r2SCAN gives Ag1 Cd1 Mg1 Sc3 (#139) (+1% biaxial strain parallel to (110)) a lattice strain Δd/d0 of the (110) planes of -0.960 %.

HSE06 predicts that F5 Ge1 K2 Na1 O1 (#107) (+0.75% biaxial strain parallel to (110)) has a lattice strain Δd/d0 of the (110) planes of -0.421 %.

PBEsol predicts that Co5 Mn2 Pt1 (#99) (+3% biaxial strain parallel to (110)) has a lattice strain Δd/d0 of the (110) planes of -2.785 %.

r2SCAN predicts that D022 VAl3 (#139) (+2% biaxial strain parallel to (110)) has a lattice strain Δd/d0 of the (110) planes of -0.442 %.

r2SCAN predicts that Au1 Ni1 Pd1 Zn3 (#139) (-0.75% biaxial strain parallel to (110)) has a lattice strain Δd/d0 of the (110) planes of 1.042 %.

HSE06 predicts that In3 Ru1 (#136) (-0.75% biaxial strain parallel to (110)) has a lattice strain Δd/d0 of the (110) planes of 0.491 %.

r2SCAN gives Al4 Co1 Ru3 (#139) (+0.5% biaxial strain parallel to (110)) a lattice strain Δd/d0 of the (110) planes of -0.392 %.

PBEsol predicts that ErTiSi (P4/nmm) (+1.6% biaxial strain in the (110) plane) has a lattice strain Δd/d0 of the (110) planes of -0.803 %.

r2SCAN gives Al4 Ge2 Ni1 Y2 (#139) (-3.6% biaxial strain parallel to (110)) a lattice strain Δd/d0 of the (110) planes of 1.830 %.

r2SCAN predicts that Sr2Zn3Al5 (P-4m2) (-1.5% biaxial strain in the (110) plane) has a lattice strain Δd/d0 of the (110) planes of 1.187 %.

PBEsol gives Fe3 Mn2 Ni2 (#107) (-3% biaxial strain parallel to (110)) (remark: doubtful) a lattice strain Δd/d0 of the (110) planes of 2.677 %.

PBEsol predicts that Fe2 Hf1 Pd9 (#123) (+1% biaxial strain parallel to (110)) has a lattice strain Δd/d0 of the (110) planes of -0.791 %.

r2SCAN gives Ga7 Pt2 Sc1 (#139) (-1.2% biaxial strain parallel to (110)) a lattice strain Δd/d0 of the (110) planes of 1.520 %.

r2SCAN predicts that PbGe3 (P-4m2) (+0.5% biaxial strain in the (110) plane) has a lattice strain Δd/d0 of the (110) planes of -0.446 %.

HSE06 gives Cd1 Pb4 Se5 (#139) (+2% biaxial strain parallel to (110)) a lattice strain Δd/d0 of the (110) planes of -0.283 %.

PBEsol gives Fe7 Pd9 (#139) (-0.5% biaxial strain parallel to (110)) (remark: not the ground state) a lattice strain Δd/d0 of the (110) planes of 0.499 %.

r2SCAN gives Pd5Ag2As (I4/mmm) (-0.75% biaxial strain in the (110) plane) a lattice strain Δd/d0 of the (110) planes of 1.277 %.

PBEsol gives EuAg2Si2 (I4/mmm) (-0.8% biaxial strain in the (110) plane) a lattice strain Δd/d0 of the (110) planes of 0.775 %.

r2SCAN gives Ti2Fe (I4/mmm) (+0.5% biaxial strain in the (110) plane) a lattice strain Δd/d0 of the (110) planes of -0.501 %.

r2SCAN predicts that Ag5 Li3 (#123) (-1% biaxial strain parallel to (110)) has a lattice strain Δd/d0 of the (110) planes of 1.010 %.

r2SCAN predicts that Ag4 Mg1 Pd4 (#139) (-3% biaxial strain parallel to (110)) has a lattice strain Δd/d0 of the (110) planes of 3.951 %.

PBEsol gives Co2 Cr1 Ge1 (#123) (-0.8% biaxial strain parallel to (110)) a lattice strain Δd/d0 of the (110) planes of 1.005 %.

r2SCAN gives rutile MgF2 (P42/mnm) (+3% biaxial strain in the (110) plane) a lattice strain Δd/d0 of the (110) planes of -1.081 %.

r2SCAN predicts that Bi1 Sc1 Zr1 (#139) (-4.5% biaxial strain parallel to (110)) has a lattice strain Δd/d0 of the (110) planes of 3.372 %.

PBEsol predicts that Te3 Ti1 (#123) (-1% biaxial strain parallel to (110)) has a lattice strain Δd/d0 of the (110) planes of 0.394 %.

r2SCAN gives Pt1 Rh3 Y4 (#123) (+3% biaxial strain parallel to (110)) a lattice strain Δd/d0 of the (110) planes of -2.887 %.

r2SCAN gives Ba1 P1 Pt2 (#141) (+4.5% biaxial strain parallel to (110)) a lattice strain Δd/d0 of the (110) planes of -5.917 %.

r2SCAN gives K1 La1 O6 Sn1 Zr1 (#82) (+2% biaxial strain parallel to (110)) a lattice strain Δd/d0 of the (110) planes of -1.335 %.

r2SCAN gives Ba2 F2 O2 Pt1 (#139) (-1.2% biaxial strain parallel to (110)) a lattice strain Δd/d0 of the (110) planes of 1.004 %.

r2SCAN predicts that Mg5 Zr4 (#139) (-1% biaxial strain parallel to (110)) has a lattice strain Δd/d0 of the (110) planes of 1.019 %.

r2SCAN predicts that As1 Cu3 Se4 (#121) (+0.5% biaxial strain parallel to (110)) has a lattice strain Δd/d0 of the (110) planes of -0.446 %.

r2SCAN gives B11 TiAu (#129) (-3% biaxial strain parallel to (110)) a lattice strain Δd/d0 of the (110) planes of 1.982 %.